First-principles data

Ir$_{2}$Ta (P-1) / LDA / calculated energy gap 0.00 eV
Ag$_{2}$Au$_{5}$Pd$_{2}$, thin (001)-oriented layer, ~8 Å thick, indexed on the ordered crystal's axes / GGA-PBEsol / length of lattice vector a 4.052 Å / unit-cell parameter b 8.962 Å / mean distance to the closest neighbouring atom 2.745 Å / out-of-plane distance between the outermost atoms 6.820 Å
Mo$_{3}$W$_{6}$Nb$_{2}$ (C2/m), (1 1 0) slab, 8.8 Å thick film / r²SCAN / work function 4.37 eV
HgAgSI (Pmma) / HSEsol / calculated energy gap 2.16 eV
ZnGaInO$_{4}$ (R3m), Na$_{\mathrm{In}}$, substitution level 1/7 / r²SCAN / ΔE$_{sub}$ 4.39 eV
B20 CoSi (P213), V substituting for Co, 1 in 16 / GGA-PBEsol / total magnetization of the cell 1.949 Bohr magnetons / largest local spin magnetic moment μ$_{spin}$ 0.706 Bohr magnetons
Al$_{2}$In$_{5}$Sb$_{7}$ (P1) / HISS / calculated largest energy gap near the Fermi level 1.006 eV / calculated occupied-unoccupied gap 1.006 eV
Al$_{5}$InSb$_{6}$ (Pm), Ge$_{\mathrm{Sb}}$ (site 6 of 6), substitution level 1/12 / r²SCAN / length of lattice vector a 7.578 Å / unit-cell parameter b 4.374 Å / c 10.80 Å / average distance from the impurity site to the 4 nearest atoms 2.497 Å / relative change in volume per atom -1.934 %
TiCaGe$_{2}$O$_{7}$ (C2), N$_{\mathrm{O}}$ (site 2 of 4), substitution level 1/21 / GGA-PBEsol / calculated occupied-unoccupied gap 1.176 eV
MgScZn3 (P21/m), neutral Zn vacancy (9-fold site), 40-atom cell, from the pure elements / SevenNet-l3i5 (machine-learned potential) / energy of formation 0.87 eV
stannite SnHgCu$_{2}$Te$_{4}$, Cl$_{\mathrm{Te}}$, substitution level 1/16 / HSE / ΔE$_{sub}$ 0.16 eV
In$_{2}$Se (P6$_{3}$/mmc), neutral V$_{\mathrm{Se}}$, calculated in a cell of 24 atoms / rMS-RPBEl / average DOS within approximately ±0.4 eV of the Fermi level 0.345 states/eV per atom
Pb2Sn2S3Se (P4mm), (110) surface, 14.7 Å film / HISS+SOC / calculated direct band gap 0.773 eV
TaRu2Fe (Fm-3m), (110) surface, 4.3 Å film / LDA / average DOS within approximately ±0.2 eV of the Fermi level 1.099 states/eV per atom / spin polarization around the Fermi energy 2.61 % / largest local spin magnetic moment μ$_{spin}$ 2.893 Bohr magnetons
ScHfCuGa (F-43m) / GGA-PBEsol / Debye temperature derived from elastic moduli 294.4 K
Al$_{3}$Ir$_{2}$ (P-3m1), neutral V$_{\mathrm{Al}}$ (6-fold site), calculated in a cell of 45 atoms / r²SCAN+SOC / average DOS within approximately ±0.4 eV of the Fermi level 0.458 states/eV per atom
Zr$_{5}$Te$_{4}$ (I4/m), (0 0 1) slab, 7.6 Å thick film / GGA-PBEsol / work function 3.66 eV
Sc2ZrPd (P4/mmm), (110) surface, 4.6 Å film / r²SCAN / average DOS within approximately ±0.2 eV of the Fermi level 1.200 states/eV per atom
Hf2ZrS4Se2 (P3m1) / HSE06+D3(BJ) / calculated largest energy gap near the Fermi level 1.130 eV / calculated occupied-unoccupied gap 1.130 eV
Ag$_{4}$TeSe$_{3}$S$_{2}$ (Cm) / GGA-PBEsol / mean atomic volume 23.3 Å3/atom
Sc2Mn2Ga2C (C2/m) / r²SCAN / average DOS within approximately ±0.2 eV of the Fermi level 0.474 states/eV per atom
GaMnCu$_{2}$Se$_{4}$ (I-42m), neutral Ga$_{\mathrm{Mn}}$, 32-atom supercell, elemental reference states / PET-OMat-S (machine-learned potential) / energy of formation -0.55 eV
CuCoF$_{6}$ (R-3), Ni$_{\mathrm{Co}}$, substitution level 1/4 / r²SCAN+rVV10 (remark: doubtful: it includes the strain energy of another functional's geometry) / ΔE$_{sub}$ 0.92 eV
Ba$_{9}$Ge$_{4}$O (C2/m), neutral V$_{\mathrm{Ge}}$, 28-atom supercell, elemental reference states / r²SCAN / energy of formation 2.44 eV